First-principles data

Q: What does LAK on r²SCAN geometries give for an In atom (bonded to 4 O; to 5 O without the defect; 2.39 Å from the defect) at an O vacancy (charge +2; the missing O was bonded to 3 In and 1 Zn; nearest metals In at 2.4 Å, In at 2.6 Å, Zn at 2.8 Å, In at 3.2 Å and Zn at 3.3 Å) in amorphous InGaZnO4 of low density (5.24 g/cm³) (remark: such values missed their lab check, which had only other elements; a learned potential made the glass; includes a lasting rearrangement of the glass)?
A: The quadrupole coupling constant C_Q of ¹¹⁵In is -262 MHz.

Q: What does HSE06-D3(BJ)//r²SCAN+rVV10 give for the reaction ScBr2* + F* + HBr(g) → ScBr3* + HF(g) at a top Sc atom (originally bonded to 5 F) on (100) ScF3 at the fivefold site (1.62 nm² cell) (remark: not checked against measurements; a state may be metastable)?
A: The reaction energy of ligand uptake is 0.57 eV.

Task: estimate the optB88-vdW//rev-vdW-DF2 result for the reaction Ru(CH3CH)* → Ru* + CH3CH* on Ru(10-15) (remark: this method puts whole depositions too far uphill).
Answer: ΔE_rxn (species adsorbed separately) 0.05 eV

Q: What does RPBE ΔSCF on r²SCAN+rVV10 geometries give for a surface Si atom (bonded to 3 Si and 2 Ti, and to O of the adsorbate; 0.6 Å above the adsorbate-free surface's top heavy atom) beside intact adsorbed RuO4 on clean C54 TiSi2(001) surface (coverage 0.64 per nm²) (remark: its lab check passed, but had no case like this; the thin slab distorts; the surface is metastable, as it has a lower form; partly dissociated, with a bond stretched by over 18%; at best metastable, as a reacted form is lower; a bond of the surface opens)?
A: The EB(Si 2p3/2) (EF = 0, calibrated to one experimental line) is 99.92 eV and the binding energy offset of the silicon 2p3/2 photoemission peak from the substrate's own peak is 0.84 eV.

Task: estimate the r²SCAN on r²SCAN+rVV10 geometries result for reacted XeF2 (split into FXe (on O) and F (on Si)) on dried non-crystalline SiO2 with strained, surface-exposed Si and free OH at an areal density of 1.4 nm⁻² (coverage 0.69 per nm²) (remark: one small patch, and a learned potential made the glass; the surface is metastable, as it has a lower form; other products may be lower).
Answer: E_vac(with adsorbate) − E_vac(without adsorbate) -0.02 eV

Task: estimate the rev-vdW-DF2//r²SCAN+rVV10 result for AlN(10-10), with one NH2 on each top Al and one H on each top N, after adsorbing 1.1 HF per nm² (0.93 nm² cell).
Answer: modification-induced vacuum level shift, measured against the potential deep inside the slab 0.06 eV

Q: What does r²SCAN+rVV10//rev-vdW-DF2 give for the Cl dissociation step SiCl3OC(CH3)(CHC(CH3)(O))(ad) → SiCl2OC(CH3)(CHC(CH3)(O))(ad) + Cl(ad) on the Si-terminated IrSi(011) slab (bulk cell with b < a < c) (remark: the same calculation in rev-vdW-DF2 missed its lab check)?
A: The transition-state energy referenced to the vapour-phase reactant is -1.68 eV.

Task: estimate the r²SCAN on HSE06 geometries result for Fe_Si in diamond cubic Si (space group Fd-3m) (charge +1, spin 3/2, about Cs symmetry, nucleus: Si with 3 Si at 2.32 to 2.37 Å and 1 Fe at 2.39 Å, 2.39 Å from the atom with the most spin, mean of 2 alike) (remark: not fully relaxed; another electronic state than HSE06's; may be spin-contaminated; sensitive to the k-mesh; rough, as it's sensitive to the k-mesh; the isotropic part lacks core polarization).
Answer: isotropic ²⁹Si hyperfine parameter A_iso 6.74 MHz and ²⁹Si anisotropic HFCC A_aniso (A∥ = A_iso + 2A_aniso) 1.07 MHz